Computed values

Within AM05, FeCoNi8 (P4/m, no. 83) (remark: doubtful: it includes the strain energy of another functional's geometry) is found to have a formation energy referenced to the I4/m phases of CoNi4 and FeNi4 of -1.752 meV/atom.